Calculations on Al$_{3}$Ni$_{2}$Ru$_{3}$Ti$_{2}$ (110) (space group C2/m, No. 12) (film thickness 8.0 Å) with r2SCAN+rVV10 yield a work function φ of 4.53 eV. Calculations on indium bismuthide (11-20) (space group P-6m2, No. 187) (film thickness 5.1 Å) with r2SCAN meta-GGA (remark: doubtful) yield a work function φ of 3.71 eV.